Computed values

At the HISS level, a vacancy of Zr in monoclinic ZrO2 in P21/c (net spin 1 μB at charge -1 and 0 μB at charge -2, in a metastable form at charge -1) (remark: one charge is never the lowest (negative U); this method missed its lab check) shows a transition level above valence band (-1/-2) of 2.59 eV and a transition level below conduction band (-1/-2) of 3.55 eV.